When Ba8HfTi7O24 [I4mm] is calculated with DFT (r2SCAN), the theoretical density is 6.31 g cm⁻³, the decomposition energy ΔE_d (compound minus competing phases) is 6 meV atom⁻¹ and the cohesive energy (E_coh) is 6.52 eV per atom. We ran DFT (r2SCAN) on As10P2Ru4Th [Pmmm] and found that its theoretical density is 7.94 g cm⁻³, its decomposition energy ΔE_d (compound minus competing phases) is 18 meV atom⁻¹ and its cohesive energy (E_coh) is 4.49 eV per atom.